Simulation summary

r2SCAN+rVV10 predicts that Ca$_3$Ti$_2$O$_7$(100)/Si(100) has an interfacial work of separation of 1.66 J/m^2, a shortest nearest-neighbour distance across the interface of 1.69 Å and an interface dipole (ID) of -2.88 eV. HSE06 with r2SCAN's spin-orbit shift gives a vertical PdSe$_2$/MoO$_3$ heterostructure of monolayers (remark: unreliable, as it has next to no gap) a computed band gap of the bottom layer of 3.04 eV and a computed band gap of the top layer of 2.25 eV. r2SCAN+rVV10 gives Zr(10-11)/Ca$_3$SiO(110) a shortest nearest-neighbour distance across the interface of 2.81 Å and an interface dipole (ID) of 0.878 eV. r2SCAN+rVV10 with HSE06 band edges predicts that ScN(100) with a Cs$_2$TeCl$_6$(100) overlayer has a ΔE$_v$ (film relative to the substrate) of -2.09 eV and a ΔE$_c$ (film relative to the substrate) of 0.173 eV.